Calculated properties

Crystal	Symmetry	Case	Method	Remark	Result
hydroxylated α-Al2O3(0001), with 15.3 bridging OH per nm²	-	reaction O-AlMe2* + O3 → O-AlMe(OOOMe)* (oxidant's insertion; following O-H* + AlMe3 → O-AlMe2* + CH4; the grafted Al is bonded to one O and one OH of the surface), 1.37 nm² cell	r2SCAN+rVV10	not checked against measurements; its electronic state is in doubt; the surface has already gained unpaired spins	pre-reaction adsorption energy, negative when bound -1.60 eV
Co substituting for Si at the asymmetric 61.9° grain boundary (1 -5 5)/(-7 -1 1) (Σ17) in fluorite CoSi2	-	lowest arrangement found, 1.98 antisite atoms per nm²	GGA-PBEsol	not checked against measurements; may depend on the cell's size	mean segregation energy per antisite atom (segregated state minus substitutional state in bulk CoSi2) -1.88 eV
amorphous mixed oxide of indium, gallium and zinc in the atomic proportions 5:1:3	-	O atom (bonded to 1 In, 1 Ga and 1 Zn; 2.71 Å from the defect) at interstitial H (charge -1; as H on metal; nearest metals Zn at 1.7 Å, In at 1.8 Å, Zn at 2.6 Å, Zn at 3.1 Å and Ga at 3.2 Å)	r²SCAN	not checked against measurements; a learned potential made the glass; usually not the lowest form at this charge; without the cell's charged background, about 0.2 eV higher per unit of positive charge; with the core hole its sign may differ	initial-state chemical shift of the O 1s binding energy from its mean in the defect-free film -0.14 eV; initial-state oxygen 1s core-electron binding energy minus that of the same atom without the defect -0.01 eV
bare TiN(100) surface	-	C atom (bonded to 3 H and C; 4.3 Å above the adsorbate-free surface's top heavy atom) of intact adsorbed tBuCOOH, coverage = 0.86/nm2	r2SCAN ΔSCF on r2SCAN+rVV10 geometries	not checked against measurements; at best metastable, as a reacted form is lower; the hole is probably overscreened in this small cell; a charge-transfer final state, so the main line may lie higher	core-level C 1s binding-energy shift (relative to C bonded to 3 H and C in gaseous tBuCOOH, after adding the adsorbate-free surface's work function) -1.84 eV; final-state (screening) part of the C 1s shift (relative to C bonded to 3 H and C in gaseous tBuCOOH, after adding the adsorbate-free surface's work function) -1.38 eV
the gas-phase dissociation Sc(OMe)2⁻ → Sc(OMe) + OCH3⁻	-	-	ωB97M-V//ωB97X-D3(BJ)	not checked against measurements	D(0 K) 3.69 eV
α-quartz SiO2	-	Fe(Si) center, charge +1, spin 3/2, about C2 symmetry, nucleus: Si with 4 O at 1.60 to 1.69 Å, 3.13 Å from the atom with the most spin, mean of 2 alike	DD-PBE0 on HSE06 geometries	the isotropic part lacks core polarization	Fermi-contact hyperfine coupling a for silicon-29 -9.42 MHz; anisotropic HF interaction constant b for ²⁹Si (defined by A∥ = a + 2b) -0.92 MHz
the Σ73 (981)[-111] symmetric tilt grain boundary in fcc Ir	-	-	GGA-PBEsol	the same calculation in r2SCAN missed its lab check; a lower structure may exist	E_GB 1.667 J/m²
phosphorus at the coincidence interface joining Ru(0001) to β-Si3N4(0001)	-	one impurity atom per 1.58 nm², near-coincidence match of 25:3 surface cells, in-plane rotation 30°, misfit accommodated by straining Si3N4 2.6% and 2.6%	r²SCAN	not checked against measurements; an idealized interface, with no sites tried inside the Si3N4	min E_seg vs. substitutional solute in bulk Ru (E_seg < 0: segregation favored) -1.94 eV
ordered In0.125Al0.875N	Cm	O(N) center, at the 4b lattice site of an ordered alloy, surrounded by 3 aluminum and 1 indium atoms averaging 1.92 Å from the site	DD-RSH-CAM	a lower state may be missing; a charge may not be stable; this method missed its lab check	transition level ε(+1/0) measured from the VBM 4.74 eV; transition level ε(+1/0) measured down from the CBM 0.48 eV; transition level ε(0/-1) measured from the VBM 4.85 eV; transition level ε(0/-1) measured down from the CBM 0.37 eV
the reaction Cl2* → 2 Cl* on Si-terminated IrSi(011) (axes b < a < c)	-	-	RPBE//rev-vdW-DF2	no saddle, as the path falls straight to the products; a reactant or product has no intact minimum	peak energy of the proposed reaction pathway with respect to the gaseous reactant -0.79 eV
Ru	P63/mmc	P substituting for Ru at the unstable stacking fault for 1/3[1-100] slip on (0001)	r²SCAN	not checked against measurements	segregation energy at the site closest to the fault plane (negative = bound) -0.676 eV; change in fault energy per 1% of sites, estimated for a dilute random solid solution -30.5 mJ/m²
MoOCl4 adsorbed on Si-terminated tetragonal MoSi2(112) precovered with 16.9 Si per nm²	-	1.24 nm² cell	rev-vdW-DF2	the surface itself rearranges; the layer rearranges into a lower form than its reference; the layer has a lower arrangement that the search missed	adsorbate net charge from Bader charge analysis -1.57 e; ΔWF on adsorption 1.00 eV; highest harmonic vibrational frequency of the adsorbate 662 cm⁻¹
amorphous In-Ga-Zn oxide (In:Ga:Zn = 3:1:2)	-	In atom (bonded to 5 O at 2.07 to 2.18 Å) (the lower in coupling of 2 such), defect-free, quenched sample 5	HSE06 on r2SCAN geometries	such values missed their lab check, which had only other elements; a learned potential made the glass	¹¹⁵In quadrupolar coupling constant C_Q 160 MHz
gas-phase dissociative electron attachment e⁻ + In(NMe2)2 → In(NMe2)⁻ + NMe2	-	-	B2GP-PLYP-D3(BJ)//ωB97X-D3(BJ)	not checked against measurements	thermochemical threshold at 0 K 0.49 eV
gaseous WCp2H	-	name: bis(cyclopentadienyl)hydridotungsten	B2GP-PLYP-D3(BJ)//ωB97X-D3(BJ)	not checked against measurements	VIE 6.12 eV; adiabatic ionisation potential (AIP) 5.98 eV; E(neutral) − E(anion) with both at the neutral equilibrium geometry 0.57 eV; EA (adiabatic) 0.76 eV; vertical electron detachment energy of the anion 0.81 eV
isolated neutral Li–Cr atom pair	-	lowest-energy state found, with respect to the isolated atoms	scalar-relativistic MP2	not checked against measurements	V(r = 0.07 Å) 9107.5 eV; V(r = 0.1 Å) 5381.3 eV; V(r = 0.125 Å) 3791.2 eV; V(r = 0.15 Å) 2809.2 eV; V(r = 0.2 Å) 1679.4 eV; V(r = 0.25 Å) 1064.1 eV
monoclinic ZrO2 (P21/c)	-	0% biaxial strain relative to the polar phase's (001) plane, lowest-energy orientation for this phase	r2SCAN+rVV10	-	mean Born dynamical charge of Zr 5.30 e; mean Born dynamical charge of O -2.65 e
atomic F adsorbed on fluorinated wurtzite ZnO(10-10), with 11.9 F per nm²	-	adsorbate loading of 0.75 per nm²	r2SCAN+rVV10	the gap nearly closes, so it's sensitive to the cell and method; the surface is metastable, as it has a lower form; a bond of the surface opens	Q_Bader(adsorbate), net -0.81 e; change in vacuum level on adsorption -0.14 eV; unsigned net spin moment of the adsorbate by Hirshfeld population analysis 0.00 Bohr magnetons
amorphous H12Si108 (a-Si:H, 10 at.% H)	-	one HCl molecule, energetically preferred site in one glass model, centered 2.78 Å from the nearest atom of the unperturbed network, closest approach H–Si at 2.07 Å, guest at rest	r2SCAN+rVV10	a learned potential made the glass; for the intact gas, which may also react with the glass	overall charge on the molecule by Bader partitioning -0.28 e; length of the intramolecular bond (r_intra) 1.387 Å; maximum displacement magnitude among the glass matrix atoms 0.14 Å; deformation energy of the glass 0.15 eV
amorphous In-Ga oxide (In:Ga = 1:1)	-	O atom (bonded to 2 In and 1 Ga; to 3 In and 1 Ga without the defect; 2.21 Å from the defect) at interstitial H (charge +1; as a hydroxyl; nearest metals In at 2.6 Å, In at 2.7 Å, In at 2.7 Å, In at 3.0 Å and Ga at 3.0 Å)	r²SCAN	such values missed their lab check; a learned potential made the glass; includes a lasting rearrangement of the glass	C_Q(¹⁷O) 4.15 MHz; EFG tensor asymmetry 0.68
gaseous Ti(NEtMe)	-	name: (ethylmethylamido)titanium	ωB97M-V//ωB97X-D3(BJ)	a ground state's spin is unsure	energy change of the cation on relaxation from the neutral geometry (with rearrangement) -0.30 eV; energy of the optimised anion relative to the vertically formed anion -0.09 eV
clean Mo(110) surface	-	reaction C4H9S* → C4H8 + SH* at a full inhibitor layer of butanethiol (bound by BuSH → C4H9S* + ½ H2; 5.9 per nm²), A = 1.54 nm² per cell	transition-state theory on r2SCAN+rVV10	this method missed its lab check on layers' densities and losses; a higher saddle may lie on the way; the loss may only thin the layer; with estimated vibrations	log₁₀ of the net reaction rate per surface site (s⁻¹) at 150 °C, side reactions ignored -9.2; log₁₀ of the net reaction rate per surface site (s⁻¹) at 250 °C, side reactions ignored -4.9; log₁₀ of the net reaction rate per surface site (s⁻¹) at 350 °C, side reactions ignored -2.0; log₁₀ of the net reaction rate per surface site (s⁻¹) at 450 °C, side reactions ignored 0.1
bare AlN(11-20)	-	reaction GaH(g) → GaH* (adsorption of a growth species), in-plane supercell area of 1.07 nm²	r2SCAN+rVV10	its k-points omit Γ, so the gap may be too wide	highest occupied level of the slab (before adsorption, relative to vacuum) -6.07 eV; lowest unoccupied level of the slab (before adsorption, relative to vacuum) -2.03 eV; highest occupied level of the slab (with the molecule adsorbed, relative to vacuum) -5.54 eV; lowest unoccupied level of the slab (with the molecule adsorbed, relative to vacuum) -2.79 eV
HF2⁻-mediated Si–O bond scission in the SiO2 model cluster Si(OH)3-OSi(OH)3 in water	-	1 further explicit water, etchant at 1 mol/L, associative path	PBE0-D3(BJ)/SMD//B3LYP-D4	this method missed its lab check; with so few waters the separated reactants lie too high, so the etchant seems too reactive	Gibbs free energy of the reactant complex relative to the separated reactants at 25 °C -13.9 kJ/mol; first transition-state free energy referenced to the reactants at infinite separation (silicon–fluorine bond formation, 25 °C) 30.4 kJ/mol; free energy ΔG of the reaction intermediate referenced to infinitely separated reactants (adduct, 25 °C) 16.4 kJ/mol; free-energy change from the separated reactants to the second transition state (Si–O bond scission accompanied by hydrogen transfer) at 25 °C 30.7 kJ/mol; Gibbs free energy of the product complex relative to the separated reactants at 25 °C -5.6 kJ/mol